formula; symmetry; case; functional; remark; result
tetragonal RuNiAl2; P4/mmm; (001) in-plane biaxial strain of +3%; PBE; -; "electronic density of states near the Fermi level (within about 0.2 eV) 0.344 states/eV per atom; mean Fermi speed 5.408 10⁵ m/s; strain-induced change in total energy 22.20 meV per atom; average of the two in-plane principal stresses (tension taken as positive) 9.061 GPa"
rhombohedral PbZnTe2; R-3m; in the unit cell of SnZnTe2; TPSS; -; "electronic density of states near the Fermi level (within about 0.2 eV) 0.158 states/eV per atom; mean Fermi speed 5.837 10⁵ m/s"
LaAlPAs; P3m1; on the lattice of InAlPAs; PBE; doubtful; electronic density of states near the Fermi level (within about 0.2 eV) 0.122 states/eV per atom
HfZrSe2Te2; -; sheet; LDA; doubtful; electronic density of states near the Fermi level (within about 0.2 eV) 0.214 states/eV per atom